formula	symmetry	case	method	remark	result
tetragonal SrMg2Sn2	No. 139	-	r2SCAN	-	volume 28 Å^3/atom
monoclinic K4Sn2Ge2As2SbP	No. 8	1/1 SL	SevenNet-l3i5 (machine-learned potential)	-	formation energy from the elements -0.3 eV atom⁻¹
tetragonal TaNbGa	No. 107	-	OFR2	-	formation energy from the elements -0.2 eV atom⁻¹
tetragonal ZrNbGa	No. 129	-	PET-MAD-S 1.6 (machine-learned potential)	-	elastic constant C11 137.4 GPa; elastic constant C12 155.1 GPa; elastic constant C13 72.43 GPa; elastic constant C33 239.6 GPa; elastic constant C44 57.11 GPa
tetragonal Mn2Rh2Co2AlGa	No. 115	2/2 SL	r2SCAN	-	computed bandgap 0.0 eV
orthorhombic AgAuCu2Co2Sn2	No. 47	1/1 SL	HISS	-	N(E) within ~0.4 eV of EF 0.338 states/eV per atom
tetragonal Mg2GeSiN4	No. 82	-	revTPSS	-	electron effective mass 0.66 m₀
hexagonal ZrTiTe2	No. 187	1/1 SL	PET-MAD-S 1.6 (machine-learned potential)	-	elastic constant C44 84.71 GPa; ν_VRH 0.244; longitudinal wave velocity of the polycrystalline aggregate 4.843 km s⁻¹; speed of sound (shear waves, polycrystal) 2.820 km s⁻¹; Debye characteristic temperature from elastic data 328.1 K
orthorhombic Hf2Ni8AgHg	No. 31	2/2 SL	r2SCAN	-	formation energy from the elements -0.3 eV atom⁻¹
orthorhombic KGaOTe	No. 25	-	PBEsol	-	computed bandgap 0.0 eV
ZrTa3AlSn	Amm2	2 + 2 superlattice	MGGAC	-	N(E) within ~0.4 eV of EF 0.589 states/eV per atom
tetragonal W8CoNi	No. 85	2/2 SL	EAM (force field)	-	volume 15 Å^3/atom
tetragonal Fe4MnCoPt4Ni2	No. 99	2/2 SL	PBEsol	-	volume 13 Å^3/atom
monoclinic CuAuS2F2	No. 13	2/2 SL	r²SCAN+D3(BJ)	-	Cu–neighbour distance averaged over the 3 closest atoms 1.957 Å; Au–neighbour distance averaged over the 3 closest atoms 2.431 Å
orthorhombic Co8NiPd	No. 59	2/2 SL	EAM (force field)	-	bulk modulus B0 175 GPa
TaNi	Pmma	-	r²SCAN+rVV10	-	formation energy from the elements -0.1 eV atom⁻¹
tetragonal Cs2CaMgSb2	No. 115	-	PBEsol	-	elastic constant C33 28.17 GPa; elastic constant C44 6.85 GPa; frequency of the highest optical mode at Γ in the computed cell 214.5 cm-1; ν_VRH 0.267; longitudinal wave velocity of the polycrystalline aggregate 2.857 km s⁻¹; speed of sound (shear waves, polycrystal) 1.611 km s⁻¹
Nb3In	Pm-3n	-	r2SCAN	-	formation energy from the elements 0.0 eV atom⁻¹
cubic KRuO3	No. 221	-	PBEsol+DMFT	-	largest screened d-shell local moment in the paramagnetic phase 0.716 Bohr magnetons; largest instantaneous d-electron local moment 1.793 Bohr magnetons; quasiparticle mass renormalization 1.591
orthorhombic BaSrTi2O6	No. 25	1/1 SL	r2SCAN	-	volume 12 Å^3/atom
monoclinic YScC3N6	No. 8	1/1 SL	r2SCAN	-	volume 12 Å^3/atom
tetragonal BaSe2Te	No. 113	-	MACE-MPA-0 (machine-learned potential)	-	volume 32 Å^3/atom
orthorhombic CdHgZn4Se2Te4	No. 21	2/2 SL	r2SCAN	-	Hg–neighbour distance averaged over the 4 closest atoms 2.844 Å
CoIrNiPtCu6	P1	2 + 2 superlattice	PET-OMat-S (machine-learned potential)	-	formation energy from the elements 0.0 eV atom⁻¹
FeRuSi4	Pmma	2 + 2 superlattice	r2SCAN	-	formation energy from the elements -0.3 eV atom⁻¹
monoclinic Mg2Cd2Hg2S4TeSe	No. 8	2/2 SL	PBEsol	-	directionally averaged hole effective mass (harmonic mean) 0.252 m₀
orthorhombic Pt2B	No. 58	-	r2SCAN	-	formation energy from the elements -0.3 eV atom⁻¹
orthorhombic AgCuAuInBi2	No. 25	1/1 SL	r2SCAN	-	crystallographic density Dx 10.47 g/cc; avg. NN distance rNN 2.805 Å; unit cell dimension a 4.613 Å; lattice parameter b 4.636 Å; lattice parameter c 6.686 Å; Au–neighbour distance averaged over the 8 closest atoms 2.909 Å
MgPbBi2	P4/mmm	-	HSE06	doubtful: it includes the strain energy of another functional's geometry	formation energy from the elements 0.0 eV atom⁻¹
TaNbCr3Co	P2/c	2 + 2 superlattice	MACE-MPA-0 (machine-learned potential)	-	Hill-averaged shear modulus GH 76.41 GPa; Hill-averaged Young's modulus 203.1 GPa; ν_VRH 0.329; longitudinal wave velocity of the polycrystalline aggregate 5.499 km s⁻¹; speed of sound (shear waves, polycrystal) 2.776 km s⁻¹; Debye characteristic temperature from elastic data 387.8 K
tetragonal Ba4PbP	No. 123	-	HSE06	-	computed bandgap 0.0 eV
cubic Cr3Au	No. 223	-	SevenNet-0 (machine-learned potential)	-	ν_VRH 0.414; longitudinal wave velocity of the polycrystalline aggregate 4.589 km s⁻¹; speed of sound (shear waves, polycrystal) 1.758 km s⁻¹; Debye characteristic temperature from elastic data 248.9 K